Task: estimate the RPBE on rescaled r2SCAN geometries result for interstitial H in CoSi in P213 (under 1 bar of H2, if no compound forms) (remark: not checked against measurements).
Answer: log10 of the solubility in H atoms per host atom (100 °C) -16.9, log10 of the solubility in H atoms per host atom (400 °C) -11.1 and log10 of the solubility in H atoms per host atom (800 °C) -8.4